Calculated properties

With transition-state theory on r²SCAN+rVV10, we obtain for the reaction [C6H6N]* + WOCl4 → Cl* + [C6H6N]WOCl3 at a full inhibitor layer of aniline (bound by aniline → C6H6N* + ½ H2; 4.5 per nm²) on bare TiN(100) slab (A = 1.78 nm², P = 10 Pa) (remark: not checked against measurements; from a constrained structure, not a true saddle; the top may be a constrained point on the way into the layer; with estimated vibrations) a log10 γ (γ = reaction probability per collision) at 400 °C of -10.6.
With transition-state theory on rev-vdW-DF2//r²SCAN+rVV10, we obtain for the reaction [C6H6N]* + Al(iBu)3 → iBu* + [C6H6N]Al(iBu)2* (Al(iBu)3 = triisobutylaluminium) at a full inhibitor layer of aniline (bound by aniline → C6H6N* + ½ H2; 1.9 per nm²) on clean Ru(0001) surface (A = 1.57 nm², P = 10 Pa) (remark: not checked against measurements; a higher saddle may lie on the way; an unconfirmed saddle; the product can fall back, so it assumes a further step that takes 1 s; with estimated vibrations) a log10 of the net rate per site in s⁻¹ at 150 °C, ignoring competing reactions of -6.9, a log10 of the net rate per site in s⁻¹ at 250 °C, ignoring competing reactions of -5.6 and a log10 of the net rate per site in s⁻¹ at 350 °C, ignoring competing reactions of -5.5.
With transition-state theory on ωB97M-V//r²SCAN+rVV10, we obtain for the reaction MoCp2H2 → MoH(C5H5)2* + H* (MoCp2H2 = bis(cyclopentadienyl)dihydridomolybdenum) on amorphous HfO2 with 6.7 OH per nm² (1.19 nm² cell, gas at 10 Pa) (remark: r2SCAN+rVV10 missed its lab check on sticking probabilities; from a constrained structure, not a true saddle; one patch of a glass that a learned potential made; with estimated vibrations) a log10(k/s⁻¹) from the adsorbed state at 250 °C of -13.0.
Calculations on MoO2Cl2 adsorbed on a full inhibitor layer of (dimethylamino)trimethylsilane (bound by SiMe3(NMe2) → SiC3H9* + C2H6N*; 1.1 per nm²), less one molecule per cell, on Mo(110), with half a layer of O in threefold hollows (2×1) (1.82 nm² cell) with rev-vdW-DF2//r²SCAN+rVV10 (remark: not checked against measurements) yield a molecular adsorption energy (negative if bound) of -2.23 eV.
With transition-state theory on r²SCAN+rVV10, we obtain for the reaction HfCl4 → HfCl3* + Cl* at a full inhibitor layer of butanethiol (bound by BuSH → C4H9S* + ½ H2; 5.3 per nm²) on W(110) surface covered by half a monolayer of oxygen on triply coordinated sites in a (2×1) pattern (A = 1.70 nm², P = 10 Pa) (remark: not checked against measurements; from a constrained structure, not a true saddle; the final products' energy is unknown; with estimated vibrations) a log10 of the net rate per site in s⁻¹ at 150 °C, ignoring competing reactions of -52.3, a log10 of the net rate per site in s⁻¹ at 250 °C, ignoring competing reactions of -42.4 and a log10 of the net rate per site in s⁻¹ at 350 °C, ignoring competing reactions of -35.6.
With r²SCAN+rVV10, we obtain for the reaction HfCl4 → HfCl3* + Cl* at a full inhibitor layer of butanoic acid (bound by nPrCOOH → C4H7O2* + ½ H2; 6.1 per nm²), less one molecule per cell, on clean Cu(111) surface (surface cell area 1.48 nm²) (remark: not checked against measurements; the inhibitors move aside, over an unknown barrier; the top may be a constrained point on the way into the layer) an E_TS relative to the separated reactants of 0.17 eV and a change in transition-state energy on inhibition, inhibited minus uninhibited, most favourable site on each surface of 1.28 eV.
With r²SCAN+rVV10, we obtain for the reaction N-H* + MoCp2H2 → N-MoH2(C5H5)* + CpH (MoCp2H2 = bis(cyclopentadienyl)dihydridomolybdenum) at a full inhibitor layer of acetic acid (bound by AcOH + NH2* → C2H3O2* + NH3; 4.3 per nm²) on amorphous Si3N4, surface groups: 4.3 NH2/nm² + 4.3 NH/nm² (surface cell area 1.16 nm²) (remark: not checked against measurements; from a constrained structure, not a true saddle; its edge-sharing tetrahedra may be unusually reactive; one patch of a glass that a learned potential made; the slab has a lower form) an E_TS relative to the separated reactants of 2.57 eV, an E_a from the adsorbed state of 3.40 eV and a change in transition-state energy on inhibition, inhibited minus uninhibited, most favourable site on each surface of 1.17 eV.
Calculations on the reaction O-H* + Ru(tmm)(CO)3 → O-Ru(CO)3(tmm·H)* (Ru(tmm)(CO)3 = tricarbonyl(trimethylenemethane)ruthenium) at a full inhibitor layer of phenylphosphonic acid (bound by PhPO3H2 + OH* → PC6H6O3* + H2O; 3.4 per nm²), less one molecule per cell, on amorphous SiO2 with 4.1 OH per 100 Å² of surface (A = 1.45 nm², P = 10 Pa) with transition-state theory on rev-vdW-DF2//r²SCAN+rVV10 (remark: not checked against measurements; one patch of a glass that a learned potential made; the product can fall back, so it assumes a further step that takes 1 s; the slab has a lower form; with estimated vibrations) yield a log10 of the net rate per site in s⁻¹ at 150 °C, ignoring competing reactions of -19.7, a log10 of the net rate per site in s⁻¹ at 250 °C, ignoring competing reactions of -18.7 and a log10 of the net rate per site in s⁻¹ at 350 °C, ignoring competing reactions of -18.0.
Calculations on MoCl5 adsorbed on a full inhibitor layer of butyltrihydroxysilane (bound by Si(nBu)(OH)3 + OH* → SiC4H11O3* + H2O; 3.6 per nm²) on amorphous Al2O3 with 7.2 OH per nm² (1.11 nm² cell) with r²SCAN+rVV10 (remark: not checked against measurements; one patch of a glass that a learned potential made; the slab has a lower form) yield a molecular adsorption energy (negative if bound) of -0.52 eV.